First-principles data

unimolecular rate theory on ωB97M-V//PBE0-D3(BJ) gives gaseous cyclo[C(CH2CH3)(SiCl3)CHCHCHCH] (10 Pa in N₂ diluent (100 Pa)) (remark: this method missed its lab check on main-group rates; faster routes may be missing) a log10 of an upper bound on the total one-step unimolecular decomposition rate in s⁻¹ at 400 °C of -2.0.